Q: What does r2SCAN+D3(BJ) give for TeP2O6ClF in P3 (remark: doubtful: the cell and its end members may not have kept one structure)?
A: The energy relative to the composition-weighted average of TeP2O6F2 and TeP2O6Cl2 in their P-3 forms is 2.027 meV/atom.